First-principles data

Crystal & System & Theory & Remark & Result \\
\hline
OH-terminated amorphous SiO$_{2}$ (4.1 OH nm⁻²) & N atom (bonded to 2 C and Al; accepting an H bond from O) of intact adsorbed Al(NMe2)3, at a coverage of 0.69/nm² & r2SCAN ΔSCF on r2SCAN+rVV10 geometries & its lab check passed, but had no case like this; one small patch, and a learned potential made the glass; the surface is metastable, as it has a lower form; at best metastable, as a reacted form is lower & BE(N 1s) relative to E$_{vac}$ of the surface prior to adsorption (single-line experimental calibration) 404.01 eV \\
a-Si$_{3}$N$_{4}$ surface at coverages of 4.3 nm⁻² for NH$_{2}$ and 4.3 nm⁻² for NH & surface N atom (bonded to H, N and Si; donating an H bond to N; 1.6 Å below the adsorbate-free surface's top heavy atom) beside reacted F2 (split into 2 × F (on Si)), at a coverage of 0.86/nm² & r2SCAN ΔSCF on r2SCAN+rVV10 geometries & its lab check passed, but had no case like this; one small patch, and a learned potential made the glass; the surface is metastable, as it has a lower form; other products may be lower & BE(N 1s) relative to E$_{vac}$ of the surface prior to adsorption (single-line experimental calibration) 402.25 eV; ΔE$_{B}$(N 1s) relative to the substrate line 1.24 eV; N 1s CLS in the initial-state approximation, relative to the substrate peak 0.87 eV; screening component of the substrate-referenced nitrogen 1s binding-energy shift 0.37 eV \\